According to r2SCAN meta-GGA, SnPb7S2Se4Te2 (#139) (remark: doubtful: the gap is so narrow that the bands may be inverted) has a harmonic mean of the directional hole effective masses of 0.109 m_0. According to DFT-LDA, a 2D form of Ge6SnSe8 (#148) (2 layers) has a harmonic mean of the directional hole effective masses of 1.108 m_0. At the mTASK level, CsInBr2 (#15) shows a harmonic mean of the directional hole effective masses of 0.869 m_0. According to rev-vdW-DF2, a 2D form of In2Ga4Te3Se3 (#8) (2 layers) has a harmonic mean of the directional hole effective masses of 0.876 m_0. According to rev-vdW-DF2, Ge2TeSSe2 (#4) has a harmonic mean of the directional hole effective masses of 0.727 m_0. At the r2SCAN meta-GGA level, CsFeI3 (#12) shows a harmonic mean of the directional hole effective masses of 1.680 m_0, a G_VRH of 4.30 GPa, a Hill-averaged Young's modulus of 11.11 GPa, a highest Γ-point phonon frequency of the simulation cell of 263.4 cm-1, a maximum local spin moment of 3.481 μ_B and an isotropic Poisson ratio (VRH) of 0.291. At the r2SCAN+D4 level, MgZn2S2Te (#44) shows a harmonic mean of the directional hole effective masses of 0.587 m_0. According to BLYP, w-AlN has a harmonic mean of the directional hole effective masses of 0.718 m_0. At the r2SCAN meta-GGA level, Ti4Ni3PtGe4 (P-43m) shows a harmonic mean of the directional hole effective masses of 0.736 m_0, a G_VRH of 84.79 GPa, a Hill-averaged Young's modulus of 216.3 GPa, a formation energy referenced to the F-43m phases of TiPtGe and TiNiGe of 18.61 meV/atom, an isotropic Poisson ratio (VRH) of 0.276 and a polycrystalline longitudinal sound velocity of 5.997 km s⁻¹. According to DFT-LDA, Na4CuAgCl6 (Cmmm) (remark: doubtful) has a harmonic mean of the directional hole effective masses of 1.999 m_0. At the MS2 level, Sn3TeO4Br2 (#38) shows a harmonic mean of the directional hole effective masses of 0.745 m_0. At the HISS+SOC level, a 2D form of In3GaSe4 (#8) (1 layer) (remark: doubtful) shows a harmonic mean of the directional hole effective masses of 6.381 m_0. According to r2SCAN meta-GGA, CsRbAg6S4 (#12) has a harmonic mean of the directional hole effective masses of 0.616 m_0, a G_VRH of 7.51 GPa, a Hill-averaged Young's modulus of 18.86 GPa, an isotropic Poisson ratio (VRH) of 0.255, a polycrystalline longitudinal sound velocity of 2.242 km s⁻¹ and a polycrystalline shear wave velocity of 1.285 km s⁻¹. According to TASK, Pb2ZnO2Cl2 (C2/m) has a harmonic mean of the directional hole effective masses of 1.101 m_0. According to r2SCAN meta-GGA, Pb4GeTe5 (#79) (remark: doubtful) has a harmonic mean of the directional hole effective masses of 0.192 m_0. At the r2SCAN meta-GGA level, Mg2NiS4 (#65) (remark: doubtful) shows a harmonic mean of the directional hole effective masses of 1.200 m_0. At the DFT-LDA level, Rb2NiH4 (#139) (remark: doubtful) shows a harmonic mean of the directional hole effective masses of 8.967 m_0. At the r2SCAN meta-GGA level, LiN3 (#12) (remark: doubtful) shows a harmonic mean of the directional hole effective masses of 1.861 m_0. At the HLE17 level, Cs3Rb2CuBiSb (R3m) (remark: doubtful) shows a harmonic mean of the directional hole effective masses of 1.446 m_0. According to TASK, NbTeSeI2 (C2/m) has a harmonic mean of the directional hole effective masses of 1.357 m_0. According to MS2, Ge2SeTe (#26) has a harmonic mean of the directional hole effective masses of 0.466 m_0. At the DFT (PBEsol) level, YScVAsO8 (I-4m2) shows a harmonic mean of the directional hole effective masses of 3.597 m_0, a G_VRH of 54.93 GPa, a Hill-averaged Young's modulus of 146.0 GPa, an elastic modulus C11 of 243.1 GPa, an elastic modulus C12 of 54.72 GPa and an elastic modulus C13 of 97.91 GPa. At the DFT (PBEsol) level, KRbCdSiS4 (I222) shows a harmonic mean of the directional hole effective masses of 0.841 m_0. According to r2SCAN+D3(BJ), AgHg2AlS4 (Ama2) has a harmonic mean of the directional hole effective masses of 0.319 m_0. At the r2SCAN+D3(BJ) level, Ag2TeCl6 (#148) shows a harmonic mean of the directional hole effective masses of 1.692 m_0. According to DFT (PBEsol), LaGa3Al4O12 (#8) has a harmonic mean of the directional hole effective masses of 2.836 m_0 and a highest Γ-point phonon frequency of the simulation cell of 842.8 cm-1. At the r2SCAN+D3(BJ) level, KGeF2Cl (#11) (remark: doubtful) shows a harmonic mean of the directional hole effective masses of 1.267 m_0. According to r2SCAN meta-GGA, Ga3Al2P4Sb (#160) has a harmonic mean of the directional hole effective masses of 0.222 m_0. At the MS2 level, CuAlSSe (Cc) shows a harmonic mean of the directional hole effective masses of 0.674 m_0. According to r2SCAN meta-GGA, PbCd2Se3 (#15) (remark: doubtful: the gap is so narrow that the bands may be inverted) has a harmonic mean of the directional hole effective masses of 0.276 m_0. At the GAM level, Ba2SnO4 (#40) shows a harmonic mean of the directional hole effective masses of 1.028 m_0. According to DFT (PBEsol), Cu4Al4TeSe3S4 (P1) (remark: doubtful) has a harmonic mean of the directional hole effective masses of 0.444 m_0.